Calculated properties

* HfAu5 in No. 189: HISS (remark: without LO-TO splitting) top zone-centre optical mode 139 cm⁻¹
* BeCu2Cl4 in No. 121: GFN1-xTB (tight binding) V/N 21 Å^3/atom
* NaAgTe in No. 129: PET-OMAD-S (machine-learned potential) Voigt–Reuss–Hill shear modulus 11.84 GPa, Hill Young's modulus E_H 31.35 GPa, elastic modulus C11 57.06 GPa, elastic modulus C12 7.79 GPa, elastic modulus C13 22.98 GPa, elastic modulus C33 46.37 GPa
* TiRhAl6 in P4/mmm: r²SCAN electronic density of states near the Fermi level (within about 0.2 eV) 0.264 states/eV per atom
* Ta2Pb in No. 139, -3.6% biaxial strain in the (110) plane, other dimensions held: MACE-MPA-0 (machine-learned potential) (remark: without LO-TO splitting) top zone-centre optical mode 196 cm⁻¹
* TlPbTeI in No. 160: r²SCAN lowest zone-centre optic mode frequency (negative when imaginary) 39.04 cm⁻¹, isotropic average of the lattice thermal conductivity tensor at room temperature 0.428 W/(m·K), phonon thermal conductivity perpendicular to the c-axis at room temperature 0.437 W/(m·K), c-axis phonon thermal conductivity κ_ph at room temperature 0.410 W/(m·K), mean phonon thermal conductivity κ_ph at room temperature, excluding phonon-isotope scattering 0.429 W/(m·K)
* TaZrMoP3 in No. 146: GGA-PBEsol elastic modulus C44 188.8 GPa, polycrystalline Poisson's ratio ν (Hill average) 0.237, longitudinal sound speed in the polycrystalline material 6.647 km s⁻¹, transverse elastic wave velocity in the polycrystal 3.901 km s⁻¹, θ_D^el 513.4 K
* Ti3Pb in No. 63: GGA-PBEsol V/N 18 Å^3/atom